| compound | symmetry | system | functional | remark | surface formation energy [J m-2] |
|---|---|---|---|---|---|
| (110) TiVRuSn surface | F-43m | 4.4 Å thin film | PBEsol+SOC | doubtful: it includes the strain energy of another functional's geometry | 1.90 |
| (100) SrIr2In2 surface | P4/nmm | 6.7 Å thin film | PET-MAD-S 1.6 (machine-learned potential) | - | 1.06 |
| (100) CeAu4Zn2 surface | I4/mmm | 10.4 Å thin film | DFT (PBEsol) | - | 1.42 |
| In2Ga3PAs4 | Imm2 | (100) surface, 8.2 Å film | DFT (LDA) | doubtful: it includes the strain energy of another functional's geometry | 0.74 |
| (10-10) CaLa2Te3 surface | P-3m1 | 3.9 Å thin film | DFT (PBEsol) | - | 0.94 |
| (100) TaW4Mo4 surface | I4/mmm | 18.9 Å thin film | DFT (r2SCAN) | - | 3.89 |
| (101) Nb4ZnSi surface | P4/mcc | 7.8 Å thin film | HSE12 | doubtful: it includes the strain energy of another functional's geometry | 2.52 |
| (10-10) YPd2Si surface | P63/mmc | 11.0 Å thin film | hybrid DFT (HSE06) | doubtful: it includes the strain energy of another functional's geometry | 1.66 |
| (010) MgPd6Zn5 surface | Cmmm | 6.1 Å thin film | hybrid DFT (HSE06) | doubtful: it includes the strain energy of another functional's geometry | 1.34 |
| In2Al | C2/c | (001) surface, 8.9 Å film | hybrid DFT (HSE06) | doubtful: it includes the strain energy of another functional's geometry | 0.49 |
| (010) Cd4S3Se surface | C2/m | 9.6 Å thin film | hybrid DFT (HSE06) | doubtful: it includes the strain energy of another functional's geometry | 0.66 |
| (110) CaLaInGa surface | F-43m | 5.3 Å thin film | MACE-MPA-0 (machine-learned potential) | - | 0.61 |
| LaCu2F6 | C2/m | (010) surface, 4.1 Å film | SevenNet-l3i5 (machine-learned potential) | - | 0.27 |
| (010) Ba2CaF6 surface | Immm | 11.9 Å thin film | DFT (PBEsol) | - | 1.20 |
| (001) Hf2RuAu6 surface | C2/m | 12.4 Å thin film | PET-OMat-S (machine-learned potential) | - | 1.34 |
| (311) fluorite-type platinum dialuminide surface | - | 10.7 Å thin film | DFT (r2SCAN) | - | 1.86 |